DFT (r2SCAN) run on monoclinic Ge3 Ni1 Sc3 in C2/m, monoclinic finished: density = 5.56 g/cm³, energy above competing phases = 4 meV/atom, cohesive energy = 4.92 eV/atom, states at Fermi level = 0.43 per eV per atom